Simulation summary

Q: What does PBEsol give for a single Mo adatom on Sn-substituted W(110) (Sn in 1/4 of the top layer) (remark: the same calculation in r2SCAN+rVV10 missed its lab check on metal adatoms; the added element's arrangement is assumed)?
A: The E_ads (vs. isolated atom, negative = bound) is -5.379 eV.

Q: What does r2SCAN+rVV10 give for a single Ru adatom on Ru(0001) with 25% of the surface-layer atoms replaced by Sn (remark: this method missed its lab check on metal adatoms; functionals disagree on its spin; the slab's magnetism may be an artefact; the added element's arrangement is assumed)?
A: The E_ads (vs. isolated atom, negative = bound) is -4.625 eV.

Task: estimate the r2SCAN+rVV10 result for an adsorbed Ru monomer on S-modified Cu(111) (¼ ML S) (remark: this method missed its lab check on metal adatoms; functionals disagree on its spin; the added element's arrangement is assumed).
Answer: E_ads (vs. isolated atom, negative = bound) -5.090 eV

Task: estimate the rev-vdW-DF2 result for one Ti atom adsorbed on the Ta-terminated side of a clean θ-TaN(0001) slab (remark: the same calculation in r2SCAN+rVV10 missed its lab check on metal adatoms).
Answer: E_ads (vs. isolated atom, negative = bound) -5.295 eV

Task: estimate the r2SCAN+rVV10 result for an isolated niobium adatom on a two-layer pseudomorphic niobium film on the (110) surface of molybdenum (remark: this method missed its lab check on metal adatoms; functionals disagree on its spin; the added element's arrangement is assumed).
Answer: E_ads (vs. isolated atom, negative = bound) -4.930 eV

Task: estimate the RPBE result for a single Ti adatom on Ir(111) (remark: the same calculation in r2SCAN+rVV10 missed its lab check on metal adatoms).
Answer: E_ads (vs. isolated atom, negative = bound) -6.093 eV

Task: estimate the PBEsol result for a single Cu adatom on In-substituted Ta(110) (In in 1/4 of the top layer) (remark: the same calculation in r2SCAN+rVV10 missed its lab check on metal adatoms; the added element's arrangement is assumed).
Answer: E_ads (vs. isolated atom, negative = bound) -3.832 eV

Task: estimate the rev-vdW-DF2 result for a single Si adatom on bare TiN(111), ending in Ti (remark: not checked against measurements; the program warned about an electronic state).
Answer: E_ads (vs. isolated atom, negative = bound) -5.212 eV